Calculated properties

B₄Co₁₁Tm₃ [P6/mmm, hexagonal] by DFT-r2SCAN (remark: 4f moments left out; the magnetic order is undecided) → total magnetic moment per atom 0.58 μB per atom [observed: B4Co11Tm3 (phase not stated): saturation moment per atom = 0.479 μB (4.2 K, at 4 T)]
Cs₃NbO₄ [P2₁/m, monoclinic] by DFT-r2SCAN → mass per unit volume 4.57 g/cm3, energy relative to competing phases -146 meV per atom, cohesive energy (E_coh) 4.85 eV atom⁻¹
Ge with 35% Si, doped with 10^20.7 cm⁻³ Ga and 10^20 cm⁻³ Sn, grown at 550 °C with 10^0 bar of hydrogen by r²SCAN (remark: in holes, at the solubility limit) → log₁₀(doping limit/cm⁻³) 20.47
CsLiO₄W [I4̄, tetragonal] by DFT-r2SCAN → mass per unit volume 4.46 g/cm3, cohesive energy (E_coh) 5.51 eV atom⁻¹
marcasite FeS₂ by DFT-r2SCAN → bulk modulus B 155 GPa [observed: bulk modulus = 146.5 GPa (marcasite, 298 K, DAC XRD compression)]
BrHLa [R3̄m, rhombohedral] by vdW-DF-cx → cell volume per atom 23.9 Å³/atom
Al₃IrO₆ [R3, rhombohedral], (0001) surface by DFT-r2SCAN → surface formation energy 1.70 J/m²
AlReSi [P4/mmm, tetragonal] by DFT-r2SCAN → total magnetic moment per atom 0.00 μB per atom
AlN [R-3] by DFT-r2SCAN → mass per unit volume 2.87 g/cm3, energy relative to competing phases 220 meV per atom, cohesive energy (E_coh) 5.60 eV atom⁻¹ [observed: AlN (P63mc): cohesive energy = 267 kcal/mol, or 5.79 eV per atom (four-coordinate structure); AlN (hexagonal, P63mc): density = 3.255 g/cm³ (298 K)]
ordered Cs₀.₅Na₀.₅Pd₂P₂ [Amm2, orthorhombic], (1 0 0) surface by DFT-r2SCAN → surface formation energy 0.32 J/m²
NOPa [Pnma, orthorhombic] by DFT-r2SCAN → bulk modulus B 188 GPa
BaHLiTe [P3m1, trigonal], (101̄1) surface by r²SCAN+rVV10 → surface formation energy 0.73 J/m²